Li<sub>5</sub>RuO<sub>6</sub> (space group No. 12) by r2SCAN → net magnetic moment μ 0.08 μB per atom
MnRh<sub>6</sub>Cu (space group No. 123) by r2SCAN → net magnetic moment μ 0.00 μB per atom
Cr<sub>5</sub>Te<sub>6</sub> (space group No. 163) by r2SCAN → net magnetic moment μ 1.64 μB per atom
Ni<sub>4</sub>Cu<sub>5</sub> (space group No. 139) by r2SCAN → net magnetic moment μ 0.00 μB per atom
Li<sub>2</sub>NiZrO<sub>4</sub> (space group No. 119) by r²SCAN+U → net magnetic moment μ 0.00 μB per atom
Rb2CrCl5 (space group P4/mmm) by r²SCAN+U+rVV10 → net magnetic moment μ 0.00 μB per atom
CuCdCl4·4H2O (space group P-1) by r²SCAN+U+rVV10 → net magnetic moment μ 0.06 μB per atom
Ca2LaNi2Pt7 (space group R-3m) by r2SCAN → net magnetic moment μ 0.00 μB per atom